Compound; Space group; Theory; Remark; Energy of formation [eV/atom]
Rb2MgSiO4; I-42m; r²SCAN; -; -2.3
MgHfAu2; No. 225; LAK; -; -0.5
Cd4SSeTe2; No. 156; LDA; doubtful: it includes the strain energy of another functional's geometry; -0.4
Mg2PtO4; No. 74; PBEsol; -; -1.9
Cs2Pb2BrCl5; No. 8; r²SCAN; -; -1.7
FrCsAgAlCl6; No. 216; PET-MAD-S 1.6 (machine-learned potential); -; -1.8
HfTi2In3; P-3m1; PET-OMat-S (machine-learned potential); -; 0.0
LiZrRuAs; No. 216; SCAN+rVV10; -; -0.7
ZnPb4S2Te3; R3m; LDA; -; -0.2
ZrTiAg2Cu2In2; No. 115; r²SCAN; -; -0.1
Ag2GaBSe4; No. 82; vdW-DF3-opt2; doubtful: it includes the strain energy of another functional's geometry; -0.2
BaSn2O3; No. 15; LDA; doubtful: it includes the strain energy of another functional's geometry; -2.0